First-principles data

## GaTi$_4$C$_3$ MAX phase
r2SCAN results
superconducting temperature at other mu star (0.10): 0.00 K
superconducting temperature at other mu star (0.16): 0.00 K

## cubic Ni$_4$ZrMg (F-43m)
r2SCAN results
superconducting temperature at other mu star (0.10): 0.00 K
superconducting temperature at other mu star (0.16): 0.00 K

## hexagonal GaHf$_2$N (P6$_3$/mmc)
PBEsol+SOC results
superconducting temperature at other mu star (0.10): 0.34 K
superconducting temperature at other mu star (0.16): 0.00 K

## tetragonal SnIn$_2$CuBa (I4mm)
r2SCAN results
superconducting temperature at other mu star (0.10): 0.37 K
superconducting temperature at other mu star (0.16): 0.00 K

## orthorhombic Lu$_3$BC$_3$ (Cmcm)
r2SCAN results
superconducting temperature at other mu star (0.10): 0.00 K
superconducting temperature at other mu star (0.16): 0.00 K

## cubic Pd$_4$Li$_{15}$ (I-43d)
r2SCAN results
superconducting temperature at other mu star (0.10): 0.00 K
superconducting temperature at other mu star (0.16): 0.00 K

## FeB-type TiSi (Pnma)
r2SCAN results
superconducting temperature at other mu star (0.10): 0.00 K
superconducting temperature at other mu star (0.16): 0.00 K

## LiYCu2P2 (P-3m1)
r2SCAN results
superconducting temperature at other mu star (0.10): 0.00 K
superconducting temperature at other mu star (0.16): 0.00 K